{"compound": "tetragonal ordered Sc2Hf0.5Ti0.5In3", "space_group": "#139", "method": "N12", "remark": "doubtful", "enthalpy of mixing ΔH_mix from the P4/mmm end members Sc2HfIn3 and Sc2TiIn3 [meV per atom]": 2.759}